compound	space group	system	theory	remark	result
α-Al2O3	R-3c, No. 167	complex of a La substitutional on Al and an O vacancy, net spin 1 μB at charge -1 and 0 μB at charge -2	HISS	the spin is unsure; such values missed their lab check	E_opt (vertical), electron photoionization to the conduction band from charge -2 1.96 eV; vertical luminescence energy for valence-band hole capture, initial defect charge -2 7.48 eV
ordered Hf0.5Zr0.5O2	Pc, No. 7	Rh substitutional on Hf, net spin 1 μB at charge -4 and 0 μB at charge -5, in a metastable form at charge -5	r2SCAN	it has rearranged away from the named sites; one charge is never the lowest (negative U); such energies were too low in their lab check	E_opt (vertical), electron photoionization to the conduction band from charge -5 1.33 eV
monoclinic HfO2	P21/c	In on Hf's site next to Nb on Hf's site, net spin 1 μB at charge +1 and 0 μB at charge 0	HISS	the host also self-traps holes; such values missed their lab check	vertical optical ionization energy, hole to the valence band, initial charge state +1 2.37 eV
2H-AlN	-	Re substitutional on Al, net spin 5 μB at charge -1 and 4 μB at charge -2, in a metastable form at charge -2	r2SCAN	such energies were too low in their lab check	E_opt (vertical), electron photoionization to the conduction band from charge -2 1.23 eV; vertical luminescence energy for valence-band hole capture, initial defect charge -2 3.68 eV
rutile (TiO2)	-	Ir substitutional on Ti, net spin 0 μB at charge -1 and 1 μB at charge -2	DD-r2SCAN	depends on the cell's size; such values missed their lab check	E_opt (vertical), electron photoionization to the conduction band from charge -2 1.16 eV
beta-Ga2O3	C2/m	C on O's site next to a vacancy of O, on the O site with 3 Ga neighbours at a mean 1.91 Å and the O site with 4 Ga neighbours at a mean 2.01 Å, net spin 0 μB at charge 0 and 1 μB at charge -1	HSE06	one charge is never the lowest (negative U); such energies were too low in their lab check	E_opt (vertical), electron photoionization to the conduction band from charge -1 2.04 eV
4H-SiC	P63mc, No. 186	complex of an As substitutional on Si and a P substitutional on C, on the hexagonal site of C and the quasi-cubic site of Si, net spin 0 μB at charge +2 and 1 μB at charge +1, in a metastable form at charge +2	HISS	the same atoms are lower as another defect; one charge is never the lowest (negative U); the pair isn't bound at some charges; such values missed their lab check	E_opt (vertical), electron photoionization to the conduction band from charge +1 1.57 eV; vertical luminescence energy for valence-band hole capture, initial defect charge +1 2.11 eV
wurtzite GaN	P63mc, No. 186	complex of a F substitutional on N and a Sc substitutional on Ga, net spin 0 μB at charge +2 and 1 μB at charge +1	r2SCAN	one charge is never the lowest (negative U); such energies were too low in their lab check	E_opt (vertical), electron photoionization to the conduction band from charge +1 1.67 eV; vertical luminescence energy for valence-band hole capture, initial defect charge +1 0.69 eV
beta-Si3N4	P63/m, No. 176	complex of a B substitutional on Si and a C substitutional on Si, net spin 0 μB at charge -1 and 1 μB at charge -2	HSE06	the pair isn't bound at some charges; such energies were too low in their lab check	E_opt (vertical), electron photoionization to the conduction band from charge -2 2.60 eV; vertical luminescence energy for valence-band hole capture, initial defect charge -2 3.17 eV
monoclinic ZrO2	P21/c, No. 14	La substitutional on Zr, net spin 1 μB at charge 0 and 0 μB at charge -1	HSE06	the same atoms are lower as another defect; the host also self-traps holes; such energies were too low in their lab check	vertical optical ionization energy, hole to the valence band, initial charge state 0 2.35 eV
bixbyite In2O3	Ia-3, No. 206	C substitutional on O, net spin 1 μB at charge +3 and 0 μB at charge +2	DD-r2SCAN	it has rearranged away from the named sites; a lower state was found; one charge is never the lowest (negative U); such values missed their lab check	E_opt (vertical), electron photoionization to the conduction band from charge +2 2.50 eV
α-Ge	-	complex of a substitutional Bi dopant and interstitial O, net spin 1 μB at charge 0 and 0 μB at charge -1	HISS	one charge is never the lowest (negative U); the pair isn't bound at some charges; such values missed their lab check	E_opt (vertical), electron photoionization to the conduction band from charge -1 0.75 eV; vertical luminescence energy for valence-band hole capture, initial defect charge -1 0.31 eV